Simulation summary

## aqueous cleavage of the B-O bond of [B(OH)2F-OSiH3]⁻ (a cluster model of borosilicate glass) by water (helped by H3PO4), microsolvated by 3 additional H2O, c(etchant) = 1 mol/L, dissociative path
ωB97M-V/SMD//B3LYP-D4 results
remark: this method missed its lab check
in vacuo electronic energy contribution to the free energy of activation at 25 °C: -6.2 kJ mol⁻¹
implicit solvation term in ΔG‡ (25 °C): 20.8 kJ mol⁻¹
zero-point energy contribution to the Gibbs free energy of activation at 25 °C: 3.3 kJ mol⁻¹
thermal correction to ΔH‡ at 25 °C (ZPE not included): -4.2 kJ mol⁻¹
-TΔS term in the Gibbs free energy barrier at 25 °C: 12.2 kJ mol⁻¹

## the aqueous cleavage of the Si-O bond of Si(CH3)3-OSiH3 (a cluster model of a low-k organosilicate) by H3PO4, 3 further explicit waters, etchant at 1 mol/L, direct path with no adduct
ωB97M-V/SMD//B3LYP-D4 results
remark: this method missed its lab check
in vacuo electronic energy contribution to the free energy of activation at 25 °C: -0.1 kJ mol⁻¹
implicit solvation term in ΔG‡ (25 °C): 49.2 kJ mol⁻¹
zero-point energy contribution to the Gibbs free energy of activation at 25 °C: 0.5 kJ mol⁻¹
thermal correction to ΔH‡ at 25 °C (ZPE not included): -0.7 kJ mol⁻¹
-TΔS term in the Gibbs free energy barrier at 25 °C: 55.8 kJ mol⁻¹